{"compound": "Al4SbAs3", "space_group": "No. 31", "method": "HSE06", "calculated VBM–CBM gap [eV]": 2.0}
{"compound": "SiTe", "space_group": "No. 198", "method": "HSE06 with spin-orbit coupling", "calculated VBM–CBM gap [eV]": 0.4, "measured": "SiTe (amorphous): optical gap = 1.24 eV (mobility edge to mobility edge transition, pump-probe reflectivity)"}
{"compound": "Zr4NbN2", "space_group": "No. 139", "method": "PBEsol", "calculated VBM–CBM gap [eV]": 0.0}
{"compound": "NaSrCaGeN3", "space_group": "No. 15", "method": "r2SCAN", "calculated VBM–CBM gap [eV]": 2.4}